[r2SCAN] BaNiSn (P213), (110) surface, 9.7 Å film: density of states within about 0.2 eV of the Fermi energy = 0.489 states/eV per atom
[LDA] ScIrCoIn(110) slab (F-43m, #216), 8.9 Å film: density of states within about 0.2 eV of the Fermi energy = 0.826 states/eV per atom
[HSE06] Fe3Al2B2 (Cmmm), (110) surface, 8.5 Å film: density of states within about 0.2 eV of the Fermi energy = 0.212 states/eV per atom, spin polarisation in the vicinity of the Fermi level = 4.01 %, largest on-site spin moment = 2.855 Bohr magnetons
[HSE06] SrPdAl3 (I4mm, #107): density of states within about 0.2 eV of the Fermi energy = 0.372 states/eV per atom
[PBEsol] orthorhombic neptunium: density of states within about 0.2 eV of the Fermi energy = 2.078 states/eV per atom
[HSEsol] Ta2Pd4Au3(100) slab (C2/m, #12), 8.4 Å film: density of states within about 0.2 eV of the Fermi energy = 0.282 states/eV per atom
[HSEsol+SOC] CaY2Cu(110) slab (P4/mmm, #123), 7.4 Å film: density of states within about 0.2 eV of the Fermi energy = 0.645 states/eV per atom
[SG4] TaNb3C2(100) slab (Pmn2_1, #31), 9.2 Å film: density of states within about 0.2 eV of the Fermi energy = 0.578 states/eV per atom